Computed values

| formula | space group | theory | volume [Å3/atom] |
|---|---|---|---|
| Ru5Pt3 | C2/m | MACE-MPA-0 (machine-learned potential) | 14.4 |